Formula, Symmetry, Functional, Remark, Electron band mass [m0]
rhombohedral SrMg2Sb2O8, #148, r²SCAN, -, 0.39
Mg2Cd2ZnTe5, Imm2, HLE17, -, 0.17
trigonal RbK5P2, #156, rSCAN, -, 0.15
AgCaSbO4, I-4, HSE, doubtful: it relaxed to a cell whose proportions differ from the given one's by over 8%, 0.50
tetragonal Mg3ZnSe4, #123, LAK, -, 0.27
monoclinic KNaCdS2, #13, r²SCAN, -, 0.35
BeCdGe2As4, I-4, GGA-PBEsol, doubtful, 0.19
triclinic LiZnBO3, #2, optPBE-vdW, -, 0.54
monoclinic In2Ga5Sb4As3, #8, HSE, -, 0.03
Y2Ag2Te3Se, Cm, r²SCAN, -, 0.71
trigonal Mg2Ga2Se3Te2, #164, HSE06+D3(BJ), -, 0.27
MgZnHg2O4, P-1, HLE17, -, 0.44
rhombohedral TaTe2H, #160, LDA, -, 0.38
rhombohedral CsAcSeTe, #160, BEEF-vdW, -, 0.54
triclinic HfZr2Se3S3, #1, r²SCAN+D3(BJ), doubtful, 0.61
Li2Ga2Se3S, C2, TASK, -, 0.48
monoclinic NaLi3Be2TeS3, #8, r²SCAN, doubtful, 0.79
monoclinic ZrSi2O6, #12, OFR2, doubtful, 2.00
orthorhombic In5NP3As, #44, r²SCAN+D3(BJ), doubtful: the gap is so narrow that the bands may be inverted, 0.03
tetragonal TiSiS4, #141, TASK, doubtful, 1.69
B5N4As, I-4, r²SCAN, doubtful, 0.35
Au2Tl2I3Br5, P1, r²SCAN+rVV10, -, 0.48
monoclinic Cd4S3Te, #8, GGA-PBEsol, -, 0.09
triclinic CaAg2SiSe3S, #1, r²SCAN, -, 0.24